| compound | symmetry | system | method | remark | result |
|---|---|---|---|---|---|
| Fe₄Pt₃Mn | Pmmm | - | PBEsol | - | minimum optical phonon frequency ω_min at the Γ point (imaginary modes negative) 80.60 cm^-1 |
| Au₄CuIn | F4̄3m | - | PBEsol | - | minimum optical phonon frequency ω_min at the Γ point (imaginary modes negative) -56.49 cm^-1 |
| ZrS₂ | - | atomically thin sheet, in the SnS₂ lattice | PBEsol | - | minimum optical phonon frequency ω_min at the Γ point (imaginary modes negative) 159.0 cm^-1 |
| ZnCu₇ | Fm3̄m | - | MACE-MPA-0 (machine-learned potential) | - | minimum optical phonon frequency ω_min at the Γ point (imaginary modes negative) 102.2 cm^-1 |
| NaBeAs | P6₃/mmc | - | PBEsol | - | minimum optical phonon frequency ω_min at the Γ point (imaginary modes negative) 67.01 cm^-1; direction-averaged optical dielectric constant 8.366; isotropically averaged refractive index n(λ → ∞) 2.892 |
| Ni9ZnP2 | P4/mmm | - | SevenNet-0 (machine-learned potential) | - | minimum optical phonon frequency ω_min at the Γ point (imaginary modes negative) -87.39 cm^-1 |
| Nb₂In | I4/mmm | - | HISS | - | minimum optical phonon frequency ω_min at the Γ point (imaginary modes negative) 158.0 cm^-1 |
| MnCu₄ZnAlGa | P4/mmm | - | PBEsol | - | minimum optical phonon frequency ω_min at the Γ point (imaginary modes negative) 128.7 cm^-1 |
| Ba2SrRuS6 | R-3 | - | MACE-MPA-0 (machine-learned potential) | - | minimum optical phonon frequency ω_min at the Γ point (imaginary modes negative) -46.42 cm^-1 |
| GaBNAs | Cmm2 | - | rVV10 | - | minimum optical phonon frequency ω_min at the Γ point (imaginary modes negative) -92.26 cm^-1 |
| GaAlAs₂ | P3m1 | - | PBEsol | - | minimum optical phonon frequency ω_min at the Γ point (imaginary modes negative) 39.66 cm^-1 |
| Pb₂CdS₂Se | Imm2 | - | PBEsol | - | minimum optical phonon frequency ω_min at the Γ point (imaginary modes negative) -56.71 cm^-1 |
| HfCrAl₆ | P4/mmm | - | MACE-MPA-0 (machine-learned potential) | - | minimum optical phonon frequency ω_min at the Γ point (imaginary modes negative) 127.0 cm^-1 |
| V₇Ir | I4/mmm | - | HSE06 | - | minimum optical phonon frequency ω_min at the Γ point (imaginary modes negative) 131.6 cm^-1 |
| VRu₃ | Imm2 | - | PET-OMat-S (machine-learned potential) | - | minimum optical phonon frequency ω_min at the Γ point (imaginary modes negative) 107.0 cm^-1 |
| Hf2B3 | Cmcm | - | PET-OMat-S (machine-learned potential) | - | minimum optical phonon frequency ω_min at the Γ point (imaginary modes negative) 120.2 cm^-1 |
| CClSb | I4mm | - | rVV10 | - | minimum optical phonon frequency ω_min at the Γ point (imaginary modes negative) 58.68 cm^-1 |
| ZrSiS | P4/nmm | -2% biaxial strain in the (110) plane | r2SCAN | - | minimum optical phonon frequency ω_min at the Γ point (imaginary modes negative) 135.2 cm^-1 |
| hcp Au | - | - | PBEsol | - | minimum optical phonon frequency ω_min at the Γ point (imaginary modes negative) 39.63 cm^-1 |
| BaCa₂Cu₂In₂ | R3̄m | - | MACE-MPA-0 (machine-learned potential) | doubtful: it relaxed to a cell whose proportions differ from the given one's by over 8% | minimum optical phonon frequency ω_min at the Γ point (imaginary modes negative) 50.67 cm^-1 |
| Cs₂Rb₂AuBr₂Cl | P2/m | - | PET-OMat-S (machine-learned potential) | - | minimum optical phonon frequency ω_min at the Γ point (imaginary modes negative) 27.38 cm^-1 |
| PbSn₄Te₅ | I4/m | - | PET-OMat-S (machine-learned potential) | - | minimum optical phonon frequency ω_min at the Γ point (imaginary modes negative) -33.54 cm^-1 |
| Sr2Se3 | P-1 | - | r2SCAN | - | minimum optical phonon frequency ω_min at the Γ point (imaginary modes negative) 53.27 cm^-1; direction-averaged optical dielectric constant 6.678; isotropically averaged refractive index n(λ → ∞) 2.584 |
| CaTiS3 | Pm-3m | - | SevenNet-l3i5 (machine-learned potential) | - | minimum optical phonon frequency ω_min at the Γ point (imaginary modes negative) -98.31 cm^-1 |